- ReMo2Se2Te4 (space group P-6m2): hybrid DFT (HSE06) (remark: doubtful: it includes the strain energy of another functional's geometry) E_form -0.25 eV per atom
- ZrGeO4 (zirconium germanate) (space group Cmmm), -1.5% biaxial strain parallel to (001): DFT (r2SCAN) wavenumber of the lowest-lying optical phonon at the Brillouin zone centre (negative if imaginary) 110.8 cm-1, relative permittivity εr (electronic contribution, averaged over directions) 4.471, polarization-averaged long-wavelength refractive index 2.115
- CaLaPt4 (space group Immm): DFT-PBEsol calculated energy band gap 0.00 eV
- ordered Si0.5Ge0.5 (space group Pnnm): DFT-PBEsol bulk modulus B0 81 GPa